Calculated properties

When a C atom (bonded to H, C and S, and to Ru of the surface; one of 2 alike) of intact adsorbed thiophene on bare Ru(0001) (coverage 0.99 per nm²) is calculated with r2SCAN ΔSCF on r2SCAN+rVV10 geometries (remark: its lab check passed, but had no case like this; at best metastable, as a reacted form is lower), the core-level C 1s binding energy (from the Fermi level, calibrated to one measured line) is 284.45 eV. When a C atom (in a molecule with no bond to the surface; bonded to 2 H, N and C) of intact adsorbed (3-aminopropyl)triethoxysilane on α-cristobalite SiO2(101) surface with 4.9 single silanol groups per nm² (adsorbed at an areal density of 0.61/nm²) is calculated with PBEsol ΔSCF on r2SCAN+rVV10 geometries (remark: its lab check passed, but had no case like this), the core-level C 1s binding energy (from the vacuum level of the adsorbate-free surface, calibrated to one measured line) is 291.49 eV. When a C atom (in C3H9Si; bonded to 3 H and Si; one of 3 alike) of the adsorbed product of the step O-H* + SiMe3(NMe2) → O-SiMe3* + HNMe2 on GaAs(110), with one OH on each top Ga and one H on each top As (coverage 0.74 per nm²) is calculated with PBEsol ΔSCF on r2SCAN+rVV10 geometries (remark: its lab check passed, but had no case like this; the surface is metastable, as it has a lower form; the product may have lower forms), the core-level C 1s binding energy (from the vacuum level of the adsorbate-free surface, calibrated to one measured line) is 288.61 eV. When a C atom (in C5H7O2; bonded to 3 H and C; one of 2 alike) of reacted acetylacetone (enol) (split into C5H7O2 (on Al) and H (on O)) on bare α-Al2O3(0001) (coverage 0.73 per nm²) is calculated with r2SCAN ΔSCF on r2SCAN+rVV10 geometries (remark: other products may be lower), the core-level C 1s binding energy (from the vacuum level of the adsorbate-free surface, calibrated to one measured line) is 290.36 eV. We ran RPBE ΔSCF on r2SCAN+rVV10 geometries on a C atom (bonded to H, C and N; one of 2 alike) of intact adsorbed 1,3-dimethylimidazol-2-ylidene on uncovered (111) face of copper (adsorbed at an areal density of 1.14/nm²) (remark: its lab check passed, but had no case like this; the hole is probably overscreened in this small cell; a charge-transfer final state, so the main line may lie higher) and found that its core-level C 1s binding energy (from the Fermi level, calibrated to one measured line) is 286.09 eV. When a C atom (in C5CrO5; bonded to O and Cr, and to Ni of the surface) of reacted Cr(CO)6 (split into C5CrO5 (on Ni and Si) and CO (on Ni)) on clean NiSi(010) (Pnma setting, b the shortest axis) (adsorbed at an areal density of 0.89/nm²) is calculated with r2SCAN ΔSCF on r2SCAN+rVV10 geometries (remark: its lab check passed, but had no case like this; the thin slab distorts; the surface is metastable, as it has a lower form; other products may be lower), the core-level C 1s binding energy (from the Fermi level, calibrated to one measured line) is 285.85 eV. We ran PBEsol ΔSCF on r2SCAN+rVV10 geometries on a C atom (bonded to H and C, and to 2 Ir of the surface; one of 2 alike) of intact adsorbed C2H2 on uncovered (111) face of iridium (adsorbed at an areal density of 0.98/nm²) and found that its core-level C 1s binding energy (from the Fermi level, calibrated to one measured line) is 283.87 eV. We ran r2SCAN ΔSCF on r2SCAN+rVV10 geometries on a C atom (bonded to O and Ru, and to Ti of the surface) of intact adsorbed tricarbonyl(1,3-cyclohexadiene)ruthenium on clean (100)-oriented TiN surface (adsorbed at an areal density of 0.86/nm²) (remark: its lab check passed, but had no case like this) and found that its core-level C 1s binding energy (from the Fermi level, calibrated to one measured line) is 284.92 eV. When a C atom (bonded to 3 H and Si; one of 3 alike) of intact adsorbed trimethyl(pyrrolidino)silane on hydroxylated (-111) surface of monoclinic HfO2 with 2.3 terminal and 2.3 bridging OH groups per nm² (adsorbed at an areal density of 0.76/nm²) is calculated with r2SCAN ΔSCF on r2SCAN+rVV10 geometries (remark: its lab check passed, but had no case like this), the core-level C 1s binding energy (from the vacuum level of the adsorbate-free surface, calibrated to one measured line) is 289.24 eV. We ran PBEsol ΔSCF on r2SCAN+rVV10 geometries on a C atom (in C4H11NSi; bonded to 3 H and N; C-N 1.50 Å) of reacted SiMe3(NMe2) (split into C4H11NSi (on N and Si), H (on N) and CH3 (on Si)) on bare β-Si3N4(0001) (coverage 0.67 per nm²) (remark: its lab check passed, but had no case like this; the surface is metastable, as it has a lower form; other products may be lower) and found that its core-level C 1s binding energy (from the vacuum level of the adsorbate-free surface, calibrated to one measured line) is 292.51 eV. We ran PBEsol ΔSCF on r2SCAN+rVV10 geometries on a C atom (in C6H16HfN2; bonded to 2 H, N and C; one of 2 alike) of the adsorbed product of the step O-H* + O-Hf(NEtMe)3* → (O)2Hf(NEtMe)2* + HNEtMe (earlier: Hf(NEtMe)4 binds at O-H and loses NEtMe as HNEtMe) on silicon (100) surface (2×1) whose dimers each carry one hydrogen atom and one OH group, with all the groups on the same side of the row (adsorbed at an areal density of 0.85/nm²) (remark: its lab check passed, but had no case like this; the product may have lower forms) and found that its core-level C 1s binding energy (from the vacuum level of the adsorbate-free surface, calibrated to one measured line) is 290.28 eV. We ran RPBE ΔSCF on r2SCAN+rVV10 geometries on a C atom (in C12H11Mo; bonded to 2 C and Mo, and to 2 Mo of the surface) of reacted Mo(C6H6)2 (split into C12H11Mo (on Mo) and H (on Mo)) on uncovered (110) face of molybdenum (adsorbed at an areal density of 0.89/nm²) (remark: its lab check passed, but had no case like this; other products may be lower) and found that its core-level C 1s binding energy (from the Fermi level, calibrated to one measured line) is 284.21 eV.